Formula & Symmetry & System & Method & Result \\
\hline
Ta2NbC3 & Immm & - & PET-OMat-S (machine-learned potential) & bulk modulus 307 GPa \\
Al7P3As2Sb2 & R3m & neutral vacant Sb site (site 1 of 2), 56-atom supercell, elemental reference states & MACE-MPA-0+D3(BJ) (machine-learned potential) & formation energy 1.86 eV \\
BeNi3Al2 & - & (010) slab, approximately 12 Å thick, {110} in cubic notation, with silicon replacing the outermost aluminum & DFT (PBE) & work function 4.95 eV \\
Au2In2SnSb & Pmm2 & Zn dopant on an In site (site 1 of 4), 1 of 8 replaced & SevenNet-0 (machine-learned potential) & substitution energy 0.08 eV \\